DFT results

formula  system  theory  remark  log10(k∞,max/s⁻¹) at 200 °C  log10(k∞,max/s⁻¹) at 300 °C  log10(k∞,max/s⁻¹) at 400 °C
gas-phase reaction SiBr(NMe2)3 → SiBr(NMe2)2 + NMe2  -  a collision-limit estimate on ωB97M(2)//PBE0-D3(BJ)  not checked against measurements  -25.5  -17.6  -12.0
gas-phase reaction RhCp(CO)(PEt3) → RhCp(CO) + PEt3  -  a collision-limit estimate on r²SCAN-D4//PBE0-D3(BJ)  not checked against measurements; the program warned about an electronic state; a ground state's spin is unsure  -9.8  -4.6  -0.9
gas-phase reaction SeH(OtBu) → SeH + OtBu  -  a collision-limit estimate on PBE0-D3(BJ)  not checked against measurements  -5.3  -1.3  1.5
the gas-phase reaction Nb(NtBu)Me3 → Nb(NtBu)Me2 + Me  -  a collision-limit estimate on ωB97M(2)//PBE0-D3(BJ)  not checked against measurements  -15.4  -9.5  -5.3
gas-phase reaction BH2(nPr) → BH2 + nPr  -  a collision-limit estimate on r²SCAN-D4//PBE0-D3(BJ)  not checked against measurements  -25.3  -17.6  -12.2
gas-phase reaction W(NtBu)2(OH)2 → W(NtBu)2(OH) + OH  -  a collision-limit estimate on ωB97M(2)//PBE0-D3(BJ)  not checked against measurements  -32.9  -23.9  -17.5
the gas-phase reaction NHF2 → NF2 + H  -  a collision-limit estimate on PBE0-D3(BJ)  not checked against measurements  -15.5  -9.9  -6.0
gas-phase reaction TiH(OMe)3 → TiH(OMe)2 + OMe  -  a collision-limit estimate on PBE0-D3(BJ)  not checked against measurements  -25.3  -17.5  -11.9
gas-phase reaction B(SiCl3)Cl2 → BCl2 + SiCl3  -  a collision-limit estimate on ωB97M-V//PBE0-D3(BJ)  not checked against measurements  -22.5  -15.3  -10.3
gas-phase reaction Zn(dmp)2 → Zn(dmp) + dmp  dmp: 3-dimethylaminopropyl  a collision-limit estimate on ωB97M(2)//PBE0-D3(BJ)  not checked against measurements  -15.0  -8.5  -3.9
gas-phase reaction TeHI → TeH + I  -  a collision-limit estimate on ωB97M(2)//PBE0-D3(BJ)  not checked against measurements; spin-orbit coupling is treated only roughly  -2.3  0.7  2.8
gas-phase reaction La(dmp)3 → La(dmp)2 + dmp  dmp: 3-dimethylaminopropyl  a collision-limit estimate on ωB97M-V//PBE0-D3(BJ)  not checked against measurements; the functionals disagree widely  -15.4  -8.9  -4.3
gas-phase reaction Sn(iPrCp)2 → Sn(iPrCp) + iPrCp  -  a collision-limit estimate on ωB97M(2)//PBE0-D3(BJ)  not checked against measurements  -9.8  -4.4  -0.5
gas-phase reaction GaCl2(Me-amd) → GaCl2 + Me-amd  Me-amd: N,N'-dimethylacetamidinato  a collision-limit estimate on r²SCAN-D4//PBE0-D3(BJ)  not checked against measurements  -22.4  -15.1  -9.9
gas-phase reaction [BaF2]2 → 2 BaF2  -  a collision-limit estimate on PBE0-D3(BJ)  not checked against measurements  -5.6  -1.4  1.5
the gas-phase reaction W(CO)5(PH3) → W(CO)4(PH3) + CO  -  a collision-limit estimate on ωB97M(2)//PBE0-D3(BJ)  not checked against measurements  -2.8  1.0  3.6
gas-phase reaction Cu(MeCp) → Cu + MeCp  -  a collision-limit estimate on ωB97M(2)//PBE0-D3(BJ)  not checked against measurements  -9.3  -4.8  -1.6
gas-phase reaction PtCl2(tmeda) → PtCl(tmeda) + Cl  tmeda: tetramethylethylenediamine  a collision-limit estimate on PBE0-D3(BJ)  not checked against measurements  -25.0  -17.5  -12.2
gas-phase reaction RhCp(CO)(OH2) → RhCp(CO) + H2O  -  a collision-limit estimate on r²SCAN-D4//PBE0-D3(BJ)  not checked against measurements; the program warned about an electronic state; a ground state's spin is unsure  8.6  10.0  11.0
gas-phase reaction GaMe2(dmae) → GaMe2 + dmae  dmae: 2-dimethylaminoethoxo  a collision-limit estimate on ωB97M-V//PBE0-D3(BJ)  not checked against measurements  -30.0  -21.2  -15.0
the gas-phase reaction HfBr2 → HfBr + Br  -  a collision-limit estimate on PBE0-D3(BJ)  not checked against measurements; spin-orbit coupling is treated only roughly  -33.9  -25.2  -19.0
gas-phase reaction Hf(OMe)3(SH) → Hf(OMe)3 + SH  -  a collision-limit estimate on CCSD(T)//PBE0-D3(BJ)  not checked against measurements  -24.6  -17.0  -11.6
the gas-phase reaction GeH2(NH2Me) → GeH2 + MeNH2  -  a collision-limit estimate on CCSD(T)//PBE0-D3(BJ)  not checked against measurements  5.4  7.5  8.9
gas-phase reaction [NiCl2]2 → 2 NiCl2  -  a collision-limit estimate on r²SCAN-D4//PBE0-D3(BJ)  not checked against measurements; a ground state's spin is unsure  3.0  5.5  7.2